## orthorhombic Sc2HfRh (space group Cmcm)
r2SCAN meta-GGA results
avg. Bader charge (Sc): 1.33 e
avg. Bader charge (Hf): -0.10 e
avg. Bader charge (Rh): -2.56 e